Calculated properties

Within r²SCAN, Ga on Si's site next to vanadium (V, which isn't a vacancy) on Si's site in 4H-SiC [P63mc] (4H polytype, charge 0, on the Si site with 4 C at 1.89 to 1.90 Å and the Si site with 4 C at 1.88 to 1.89 Å, atom: C with 1 V at 1.87 Å, 2 Si at 1.87 Å and 1 Ga at 2.05 Å, 1.9 Å from the defect) is found to have a QTAIM atomic charge of C in the ground state of -2.09 e and a change in C Bader charge relative to the perfect crystal of 0.68 e.
Ag at the Σ = 9 (221)[11̄0] symmetric tilt grain boundary in fcc Rh (occupying Rh lattice sites, 2.31 solutes per nm²) was studied in r²SCAN, where its shortest silver-rhodium distance equals 2.69 Å, its silver solute charge by Bader partitioning equals 0.07 e and its solute-induced expansion normal to the boundary (relative to the clean boundary) equals 0.06 Å.
Within DD-r2SCAN, N-site F paired with Ga-site Mn in wurtzite GaN [P6₃mc] (total magnetic moment 4 μB for q = +2 and 5 μB for q = +1) (remark: from an extrapolated curve; such barriers missed their lab check, and real ones can be far lower) is found to have an E_b,p (classical, CC diagram, q = +1 before capture) of 0.02 eV.
Within harmonic transition-state theory on RPBE//rev-vdW-DF2, the reaction HCOOH* → CHOH* + O* on Ir(211) precovered with 1.6 acac per nm² (1.82 nm² cell, acac: acetylacetonate) (remark: the layer has a lower arrangement that the search missed; counts from the reactant's rearranged layer; the top may be too high, as its layer is in a higher form than the reactant's; the search may have missed a lower arrangement of the layer; any barrier to entering the layer is left out) is found to have a log10(reaction probability per collision from the gas) at 300 °C, site blocking by the layer ignored of -9.7.
Within PW6B95-D3(BJ)//ωB97X-D3(BJ), the gas-phase protolysis GeH2I2 + HI → GeHI3 + H2 is found to have an enthalpy change of the reaction at 298 K of -68.5 kJ/mol.
Within RPBE//rev-vdW-DF2, the reaction 13/2 ScSi(s) + ScCp3(g) → 15/2 ScH2(s) + 13/2 SiC(s) + 17/2 C(s) (remark: this method missed its lab check, putting depositions too far uphill) is found to have a ZPE-uncorrected reaction energy (electronic energies only) of -2.69 eV, a Gibbs free energy of reaction at 200 °C and 1 bar partial pressure of each gas of -1.93 eV, a Gibbs free energy of reaction at 300 °C and 1 bar partial pressure of each gas of -1.49 eV and a Gibbs free energy of reaction at 400 °C and 1 bar partial pressure of each gas of -1.05 eV.
thermal (non-plasma) ALD of ZrAl₃ on Al-terminated ZrAl₃(110) with the D0₂₃ structure, using ZrF₄, Al(CH₃)₃ and H₂ in sequence (doses: 10 Pa for 2 s then 100 Pa for 10 s then 100 Pa for 10 s, with 5 s purges) was studied in a mean-field microkinetic model on r2SCAN+rVV10//rev-vdW-DF2 (worse than guessing on published processes) (remark: this model missed its lab check; saturation is unsure, as dense layers rebuild the surface; no growth of ZrAl3, with solid ZrC favoured; that may be false, as this functional puts deposition too far uphill; not yet steady), where its net Al GPC at 200 °C equals 0.037 atoms/nm² and its net Zr GPC at 200 °C equals 0.015 atoms/nm².
Within rev-vdW-DF2, the reaction Si2H6* → 2 SiH3* on Ni/Si-terminated NiSi(111) precovered with 1.9 Me-amd per nm² (1.54 nm² cell, Me-amd: N,N'-dimethylacetamidinate) (remark: this method missed its lab check on clean surfaces' barriers; an adsorbed state may be short-lived; the search may have missed a lower arrangement of the layer; the barrier may be far too high, as the top wasn't joined to the reactant; getting through the layer probably has a higher barrier; no saddle, as the path falls straight to the products) is found to have a barrier along the proposed path, relative to the adsorbed reactant of 0.44 eV.
Within r2SCAN+rVV10, an individual Ti adatom on Cu(100) at +1.5% (tensile) in-plane biaxial strain is found to have a nearest-neighbour distance to Cu at the preferred adsorption site of 2.51 Å, a z_ad − z_top(clean) at the lowest-energy site of 1.71 Å, a Bader charge at the most stable site of 0.96 e and an absolute value of the Hirshfeld-projected spin moment on the adatom, most stable site of 1.83 Bohr magnetons.
Within r²SCAN, Ga-site Be in zinc-blende GaAs [F4̄3m] (charge -1, atom: As with 1 Be at 2.30 Å and 3 Ga at 2.45 Å, 2.3 Å from the defect) is found to have a QTAIM atomic charge of As in the ground state of -0.91 e and a change in As Bader charge relative to the perfect crystal of -0.24 e.
Within GGA-PBEsol, antipolar orthorhombic (Pbca) HfO2 with Sc on 6.25% of the cation sites and compensating vacancies on 1.56% of the O sites (clamped to the polar phase's (111) plane at 0% biaxial strain, in its own lowest orientation, one quasi-random Hf30Sc2O63 cell) (remark: not checked against measurements) is found to have a smallest pseudocubic lattice constant of 5.003 Å, an intermediate pseudocubic lattice parameter of 5.053 Å and a long-axis lattice parameter of the pseudocubic cell of 5.225 Å.
An O atom (neighbours Ga at 2.01 Å (which has 5 O), In at 2.11 Å (5 O), In at 2.17 Å (6 O); 2.05 Å from the defect) at an O vacancy (charge +2; the missing O was bonded to 3 In and 1 Ga; nearest metals In at 2.0 Å, In at 2.2 Å, Ga at 2.8 Å, In at 2.8 Å and In at 3.5 Å) in a-InGaZnO₄ (cooling rate 270 K/ps) (1 eV broadening applied, energy calibrant: measured ZnO peak) was studied in r2SCAN with half a core hole (remark: such values missed their lab check; a learned potential made the glass; the structure isn't a minimum in HSE06; includes a lasting rearrangement of the glass), where its O K-edge absorption threshold (taken at a cross-section of 0.25 Mb) equals 530.88 eV, its centre of gravity of the oxygen K-edge X-ray absorption spectrum over 528–548 eV equals 538.37 eV, its energy position of peak 1 of 3 in the O K-edge X-ray absorption near-edge structure equals 532.9 eV, its O K-edge NEXAFS peak energy (2nd peak out of 3) equals 541.2 eV and its energy position of peak 3 of 3 in the O K-edge absorption spectrum equals 544.2 eV.
Within RPBE//rev-vdW-DF2, the reaction Mo(CH2CHCH2)Cp(CO)2* → Mo(CH2CHCH2)Cp(CO)* + CO* on Mo(321) precovered with 6.6 CO per nm² (A = 1.67 nm²) (remark: the saddle has no imaginary mode on a rigid slab; the clean surface was searched harder than the layer; the saddle is mainly another motion than the bond's breaking) is found to have a ΔE_TS relative to the clean surface (gas-phase reference for both) of 1.57 eV.
A suspended (112̄0)-oriented film, 0.84 nm in thickness, of Al3 Pd2 [P3̄m1] (thickness of 4 atomic planes) was studied in RPBE on rescaled r2SCAN geometries (remark: this method missed its lab check on elements' work functions), where its WF equals 4.53 eV.
Y-site vanadium in cubic Y₂O₃ (Y sublattice position coordinated by 6 O atoms, mean separation 2.28 Å, total spin magnetization 1 μB (charge state +3), 0 μB (charge state +2)) was studied in DD-r2SCAN + one-dimensional multiphonon theory with HSE06 coupling (remark: the host also self-traps holes; the repulsion is overstated; such values missed their lab check badly, and real capture can be far faster), where its direct NMP hole capture cross section, 300 K, charge state +2 equals 4.7e-22 cm².
Within ωB97M-V//ωB97X-D3(BJ), the gas-phase dissociation V(tBu)Cl3⁺ (rearranged) → V(tBu)Cl2 + Cl⁺ (remark: not checked against measurements) is found to have a dissociation energy D_0 of 8.36 eV.